Computed values

formula  symmetry  method  result  observed
K4TiRuO6  Amm2  r2SCAN  ρ 3.44 g cm⁻³; E_coh per atom 4.62 eV per atom  -
Rb2ThO3  C2/m  PBE  ρ 6.01 g cm⁻³; E_hull (compound itself excluded from the hull) -130 meV atom⁻¹; E_coh per atom 5.38 eV per atom  Rb2ThO3 (rhombohedral): density 6.24 g/cm³ (X-ray density, X-ray diffraction)
BaCo2O4  Cmc2_1  r2SCAN+U  ρ 5.01 g cm⁻³  -
Ta3C2N  R-3m  PBEsol, quasi-harmonic to first order  direction-averaged linear CTE at 300 K from PBEsol 5.0 10⁻⁶/K; average αL (PBEsol, 300–1000 K) 6.1 10⁻⁶/K; mode-averaged Grüneisen parameter at 300 K calculated with the PBEsol functional 1.80; αV BT (300 K, PBEsol) 5.11 MPa/K  -
Eu2HCl4  R-3m  r2SCAN  computed band gap 1.39 eV  -
PuPtPb  F-43m  r2SCAN  net magnetic moment μ 0.00 μB/atom  -
LiSnF3  R3m  HSE06+D3  computed band gap 4.84 eV  -
LaCo2PtAl5  I4mm  r2SCAN  net magnetic moment μ 0.00 μB/atom  -